DFT results

Within r²SCAN+rVV10, the (100) surface plane of Zr2Co2Al (P4/mbm) (10.3 Å film) is found to have a surface formation energy of 2.38 J m⁻².
The (110) surface plane of Rh4Pt5Zn (P4/mmm) (5.8 Å film) was studied in PET-OMat-S (machine-learned potential), where its surface formation energy equals 2.03 J m⁻².
The (100) surface plane of SrRuP (P4/nmm) (8.0 Å film) was studied in SevenNet-0 (machine-learned potential), where its surface formation energy equals 0.80 J m⁻².
Within r2SCAN, the (101) surface plane of Ag5Se4 (I4/m) (11.8 Å film) (remark: doubtful: it includes the strain energy of another functional's geometry) is found to have a surface formation energy of 0.08 J m⁻².
The (101) surface plane of alpha-tellurium(IV) oxide (8.1 Å film) was studied in LDA (remark: doubtful: it includes the strain energy of another functional's geometry), where its surface formation energy equals 0.53 J m⁻².
Within PBEsol, the (111) surface plane of cubic titanium trialuminide (4.6 Å film) is found to have a surface formation energy of 1.44 J m⁻².
Within PBEsol+SOC, the (10-10) surface plane of CrFe3Sb4 (P-3m1) (3.4 Å film) is found to have a surface formation energy of 1.17 J m⁻².
Within r2SCAN, the (0001) surface plane of Pd3Zn2Al2 (R-3m) (20.4 Å film) is found to have a surface formation energy of 1.24 J m⁻².